Ru(0001), with a quarter layer of O in hcp hollows (2×2), surface Ru atom (bonded to H, O and 9 Ru; 1.1 Å below the adsorbate-free surface's top heavy atom; one of 6 alike) beside reacted trisilylamine (split into H4NSi3 (on O and Ru) and 5 × H (on Ru)), coverage 0.99 per nm²; r2SCAN ΔSCF on r2SCAN+rVV10 geometries (remark: its lab check passed, but had no case like this; other products may be lower); Ru 3d5/2 XPS peak position on a Fermi-referenced binding-energy scale calibrated with one measured line 280.06 eV; EB(Ru 3d5/2) − EB(substrate Ru 3d5/2) 0.07 eV; initial-state contribution to the Ru 3d5/2 core-level shift relative to the substrate peak 0.14 eV; ΔBE_final(Ru 3d5/2) vs. substrate peak -0.07 eV
H-Si(100) (2×1, singly terminated dimer atoms) relative to a-SiO2 at a surface OH coverage of 4.1 nm⁻², initial uptake of dimethylbis(methylcyclopentadienyl)hafnium with no inhibitor, precursor pressure of 10 Pa; transition-state theory on HSE06-D3(BJ)//r2SCAN+rVV10 (no better than guessing on published processes) (remark: r2SCAN+rVV10 missed its lab check on sticking probabilities; first steps on ideal surfaces, not a film's selectivity; one patch of a glass that a learned potential made; the slab has a lower form; this approach missed its lab check on selectivity); log₁₀[r_uptake(H-terminated Si)/r_uptake(SiO2)] at 150 °C -9.4; log₁₀[r_uptake(H-terminated Si)/r_uptake(SiO2)] at 250 °C -7.8; log₁₀[r_uptake(H-terminated Si)/r_uptake(SiO2)] at 350 °C -6.5
Mo(110) (clean surface), reaction Mo(MeCp)(CO)2(NO) → O* + C8H7MoNO2* (Mo(MeCp)(CO)2(NO) = dicarbonyl(methylcyclopentadienyl)(nitrosyl)molybdenum), 1.12 nm² periodic slab, gas held at 10 Pa; transition-state theory on optB88-vdW//r2SCAN+rVV10 (remark: r2SCAN+rVV10 missed its lab check on sticking probabilities); log10 of the backward rate constant (s⁻¹) at 250 °C -22.4; log10 of the fraction of impinging molecules that react at 250 °C 0.0
the aqueous cleavage of the Si-F bond of Si(SiH3)3-F (a cluster model of silicon after a halogen's etch) by OH⁻, 6 further explicit waters, etchant at 1 mol/L, associative path; ωB97M-V/SMD//B3LYP-D4 (remark: this method missed its lab check); electronic energy of the pre-reaction complex with respect to the separated reactants -40.5 kJ/mol; electronic energy ΔE of transition state 1 (hydrogen transfer and Si–O bond formation) referenced to the free reactants -41.3 kJ/mol; electronic energy change on forming the intermediate adduct from the isolated reactants -81.8 kJ/mol; electronic energy of the second transition state (Si–F bond breaking) with respect to the isolated reactants -76.9 kJ/mol; electronic energy of the product complex relative to the isolated reactants -93.7 kJ/mol
elementary step SiClI3* + * → SiClI2* + I* on C54-TiSi2(111) with Si termination; RPBE//rev-vdW-DF2 (remark: the reactant is unbound in this method, so this means little); barrier height from the adsorbed reactant to the transition state 0.31 eV
bare copper(111) versus amorphous SiO2, OH coverage 4.1 nm⁻², initial uptake of tetrakis(ethylmethylamido)hafnium after the inhibitor butanethiol (100 Pa; a layer with a one-molecule gap in each cell wherever it stays), precursor pressure of 10 Pa; transition-state theory on rev-vdW-DF2//r2SCAN+rVV10 (no better than guessing on published processes) (remark: this method missed its lab check on sticking probabilities; first steps on ideal surfaces, not a film's selectivity; one patch of a glass that a learned potential made; the limits are for a further step that takes 1 s or no time; the slab has a lower form; this approach missed its lab check on selectivity; uptake on Cu(111) may be too high; uptake on SiO2 may be too high); lower bound on the base-10 logarithm of the uptake rate on Cu(111) relative to SiO2 at 150 °C -29.4; lower bound on the base-10 logarithm of the uptake rate on Cu(111) relative to SiO2 at 250 °C -25.4; upper bound on log10 of the uptake-rate ratio, Cu(111) to SiO2, at 150 °C -27.1; upper bound on log10 of the uptake-rate ratio, Cu(111) to SiO2, at 250 °C -23.5
the aqueous cleavage of the Si-N bond of Si(OH)3-NH2 (a cluster model of silicon nitride) by F⁻, 3 further explicit waters, etchant at 1 mol/L, associative path; ωB97M-V/SMD//B3LYP-D4 (remark: this method missed its lab check); electronic energy of the pre-reaction complex with respect to the separated reactants -63.3 kJ/mol; TS1 electronic energy relative to the free reactants (Si-F bond forms) -34.8 kJ/mol; electronic energy of formation of the first intermediate (adduct) from the isolated reactants -56.3 kJ/mol; relative electronic energy of TS2 (H transfer, separated reactants as zero) -30.7 kJ/mol; INT2 (adduct) electronic energy relative to infinitely separated reactants -54.4 kJ/mol; electronic energy of the hydrogen-transfer transition state (TS3) referenced to the infinitely separated reactants -44.9 kJ/mol
gas-phase reaction HfCl3(OEt) → HfCl3 + OEt; PBE0-D3(BJ) (remark: not checked against measurements); bond dissociation energy at 298 K (as an enthalpy) 493.2 kJ/mol; ΔS of reaction at T = 298 K and p = 1 bar 175 J/(mol K)
zincblende SiGe, P_Ge–Va_Si center, alloy with ordered site occupancies, energetically preferred defect structure taken separately for each charge; r2SCAN (remark: not checked against measurements); lowest of the three principal elastic dipole components, charge +1, Fermi level pinned to the VBM (positive = lattice dilation) -13.4 eV; P2 (principal elastic dipole components ordered P1 ≤ P2 ≤ P3, positive = expansive), q = +1, EF = E_VBM -13.4 eV; largest eigenvalue of the defect force-dipole tensor at charge +1, with the Fermi level at the valence band edge (positive when the defect expands the lattice) 5.2 eV
C2H4 adsorbed on α-cristobalite SiO2(101) with 4.9 Si-CH3 per nm², coverage 0.61 per nm², intact; rev-vdW-DF2//r2SCAN+rVV10 (remark: not checked against measurements); ΔE_ads (negative means binding) -0.17 eV
alpha-Al2O3 (R-3c), interstitial Mn, in the growth that favours it most, with chemical potentials relative to the elements of 0 eV for Mn; r2SCAN with HSE06 band edges (remark: a lower state may be missing; an unsure finite-size correction; not checked against measurements); energy of formation for net charge +4 with the electron chemical potential at the VBM -7.17 eV; energy of formation for net charge +3 with the electron chemical potential at the VBM -5.90 eV
gas-phase reaction B(OEt)3 + HF → BF(OEt)2 + EtOH; ωB97M(2)//PBE0-D3(BJ) (remark: not checked against measurements; the barrier from the reactants' complex may be much higher); one-step enthalpic barrier at 298 K, measured from the isolated reactants 70.7 kJ/mol
[Ru(C2HO4)(H2O)5]2+ in water, octahedral, doublet, ligand bound by 1 carboxyl O, protonated at carboxyl O; ligand, in any protonation state: oxalate; ωB97M-V/SMD//B3LYP-D4 with no outer waters; IAO partial charge of Ru 1.44 e; intrinsic atomic orbital charge on the oxalate ligand -0.58 e; average H2O ligand charge (IAO) 0.23 e; IAO charge on the most positive H 0.456 e; net spin population (α − β) on Ru 0.94
cleavage of nitrogen from surface-bound HCN, with CH and N both staying adsorbed, on TaSi2(10-12) terminated by silicon; harmonic transition-state theory on rev-vdW-DF2 (remark: this method missed its lab check on barriers); log10 of the forward rate constant in s⁻¹ at 200 °C 4.4; log10 of the forward rate constant in s⁻¹ at 300 °C 5.9; log10 of the forward rate constant in s⁻¹ at 400 °C 7.0; log10 of the reactive sticking probability at 300 °C 0.0
Pd on Mo's site in free-standing monolayer 2H-MoTe2; HSE06 (remark: the defect holds the carrier little better than the perfect sheet does; such values missed their lab check); (2-/-) CTL above the VBM 1.73 eV; (2-/-) CTL below the CBM -0.16 eV; (-1/-2) transition level referenced to vacuum -3.49 eV
the gas-phase reaction Ru(cymene) + Si(OH)4 → RuH(OSi(OH)3)(cymene), second reactant: a molecular model of a silanol, in a model with no Si-H; surface modeled: silica; cymene: p-cymene; PW6B95-D3(BJ)//ωB97X-D3(BJ) (ωB97X-V for some structures) (remark: not checked against measurements; another of the model's groups binds in the highest saddle, which may lie too low); enthalpy of activation at 298 K (singlet pathway, from separated reactants) -37.3 kJ/mol